crystal	space group	system	functional	result
BaAg2Te2O8	P1	-	DFT-r2SCAN	magnetization M 0.00 μB per atom
TiCa₄As₄	P4̄3n	-	DFT-r2SCAN	crystallographic density D_x 3.58 g/cm3; E_compound − E_competing phases -18 meV per atom; cohesion energy 4.04 eV atom⁻¹
FeTa3N6	Cm	-	DFT-r2SCAN	magnetization M 0.04 μB per atom
MoHfCuS₄	Imma	-	DFT-HSE06	cell volume per atom 19.4 Å³ per atom
Na2FeI4	Amm2	-	r2SCAN+U+rVV10, by a search for non-collinear orders	net magnetisation with non-collinear spins allowed 0.00 μB per formula unit
Li2Y2FeS5	I4/mmm	-	DFT-r2SCAN	maximum local magnetic moment 3.42 μ_B; spontaneous magnetization 0.00 T; absolute spin polarisation at the Fermi level 0.00 %; FM stabilisation energy against the most favourable competing order -113 meV per magnetic atom
Pt₇Pd₆CoFe₄	Pmm2	-	DFT-r2SCAN	magnetization M 1.10 μB per atom
TaO	Pm-3m	plane: (0 0 1), along: 1 1 0	DFT-r2SCAN	ideal shear strength (ISS) 28.1 GPa; shear strain at peak stress 35 %